Computed values

wz-ZnO:Na,B with 25% Na and 25% B as percentages of all cation sites, unstressed, disorder represented by a single Zn24Na12B12O48 quasirandom cell / r2SCAN+rVV10 / effective coordination number of Zn: 3.7 / mean bond length of Zn: 1.960 Å / effective coordination number of Na: 4.2 / mean bond length of Na: 2.245 Å / effective coordination number of B: 3.0 / mean bond length of B: 1.392 Å
rock salt ZnO with Se on 8.33% of the anion sites, no applied stress or strain, modeled with a Zn48O44Se4 cell / r2SCAN+rVV10 / effective coordination number of Zn: 5.0 / mean bond length of Zn: 2.109 Å / effective coordination number of O: 5.3 / mean bond length of O: 2.105 Å / effective coordination number of Se: 5.6 / mean bond length of Se: 2.494 Å
cation-deficient rocksalt ZnO with 12.5% La and 6.25% compensating vacancies on the cation sublattice, unstressed, disorder represented by a single Zn39La6O48 quasirandom cell / r2SCAN+rVV10 / effective coordination number of Zn: 5.2 / mean bond length of Zn: 2.099 Å / effective coordination number of La: 5.7 / mean bond length of La: 2.399 Å / effective coordination number of O: 4.6 / mean bond length of O: 2.114 Å